Simulation summary

MACE-MPA-0 (machine-learned potential) gives FePtB (space group Fmmm, No. 69) a softest optical mode frequency at q = 0 (negative if unstable) of -55.65 cm^-1.
LDA predicts that Cs$_{2}$Zn$_{3}$N$_{2}$O (space group P6/mmm, No. 191) has a softest optical mode frequency at q = 0 (negative if unstable) of -150.8 cm^-1.
PBE predicts that CsPbCl3 (space group Pm-3m) (on the lattice of CsPbBr3) has a VRH Poisson's ratio of 0.234, a v$_{L}$ (polycrystal) of 2.415 km/s, a polycrystalline shear wave velocity of 1.423 km/s and a Debye temperature Θ$_{D}$ from the average sound velocity of 133.6 K. Measurements on unstrained CsPbCl3 (cubic perovskite, Pm-3m) find a Poisson's ratio of 0.373 (single crystal, 323 K, isotropic Hill average from single-crystal elastic constants, ultrasonic pulse), a longitudinal speed of sound of 2.594 km/s (323 K, isotropic Hill average from single-crystal constants, pulse ultrasonic elastic constants), a transverse speed of sound of 1.166 km/s (single crystal, 323 K, isotropic Hill average from single-crystal elastic constants, ultrasonic pulse) and a Debye temperature of 119 K (323 K, from elastic constants, from Hill average velocities, pulse ultrasonic elastic constants).
PBEsol gives CaAuAs (space group P6$_{3}$/mmc, No. 194) (biaxial ε$_{∥}$ = +2%, (10$\bar{1}$0) plane) a volume of 22.4 A^3/atom.
PBE+D3(BJ) predicts that β-GaS (+0.75% [1$\bar{1}$00] uniaxial strain) has a lattice parameter along the a axis of 3.605 angstrom, a c-axis length of 15.39 angstrom, a volumetric mass density of 3.921 g/cm3, a mean distance to the closest neighbouring atom of 2.341 angstrom, a minimum distance from S to its nearest neighbors of 2.341 angstrom and a longest S–neighbour distance in the first coordination sphere of 2.346 angstrom. In the lab, unstrained GaS (hexagonal (lamellar), P63/mmc) shows a density of 3.86 g/cm³. In the lab, unstrained GaS (hexagonal, P63/mmc) shows a = 3.587, c = 15.492 Å.
PBE predicts that cubic GaSb has a volumetric mass density of 5.291 g/cm3, a mean distance to the closest neighbouring atom of 2.692 angstrom, a lattice parameter along the a axis of 6.218 angstrom and an average nearest-neighbor distance at the 4-coordinate Sb site of 2.692 angstrom. As measured, it has a density of 5.619 g/cm³ (sphalerite) and a = 6.095 Å (zincblende).
rev-vdW-DF2 gives NiPdGeSi (space group Pm, No. 6) (remark: doubtful: it includes the strain energy of another functional's geometry) a ΔH$_{f}$ of -0.41 eV per atom.
PBE gives Hf3V3C4 (space group P3m1) (remark: doubtful: it includes the strain energy of another functional's geometry) a ΔH$_{f}$ of -0.51 eV per atom.
LDA gives Na$_{2}$MgCd (space group P6$_{3}$/mmc, No. 194) a volume of 25.7 A^3/atom.
r²SCAN predicts that NaBiTe$_{2}$ (space group I4$_{1}$/amd, No. 141) (+4.5% shear deformation between [110] and [001]) (remark: doubtful: the cells may differ in a second way, such as a distortion that only some of them made, so their differences needn't come from the stated change) has a mean distance to the closest neighbouring atom of 3.013 angstrom, a minimum distance from Na to its nearest neighbors of 3.148 angstrom and a longest Na–neighbour distance in the first coordination sphere of 3.378 angstrom.
HSEsol predicts that Bi2AlFeO6 (space group R3) (remark: not the ground state) has a calculated band-gap energy of 3.16 eV.
PBEsol predicts that SnSi3O8 (space group C2/m) (on the lattice of GeSi3O8) has a calculated minimum direct band gap of 4.030 eV.